Q: What does transition-state theory on optB88-vdW//r2SCAN+rVV10 (no better than guessing on published processes) give for the initial uptake of tricarbonyl(trimethylenemethane)ruthenium after the inhibitor (dimethylamino)trimethylsilane (100 Pa; a layer with a one-molecule gap in each cell wherever it stays, which leaves SiOCH with none) on bare Ru(0001) versus methylated amorphous SiO2 (a model of SiOCH), with 2.8 Si-CH3 and 1.4 OH per nm² (precursor at 10 Pa) (remark: r2SCAN+rVV10 missed its lab check on sticking probabilities; first steps on ideal surfaces, not a film's selectivity; one patch of a glass that a learned potential made; the limits are for a further step that takes 1 s or no time; the slab may have a lower form; this approach missed its lab check on selectivity; uptake on Ru(0001) may be too high; uptake on SiOCH may be too low)?
A: The lower bound on the orders of magnitude by which uptake is faster on Ru(0001) than on SiOCH at 250 °C is 7.5, the lower bound on the orders of magnitude by which uptake is faster on Ru(0001) than on SiOCH at 350 °C is 7.0, the maximum log10 ratio of uptake rates, Ru(0001) over SiOCH, at 250 °C (upper bound) is 9.1 and the maximum log10 ratio of uptake rates, Ru(0001) over SiOCH, at 350 °C (upper bound) is 10.5.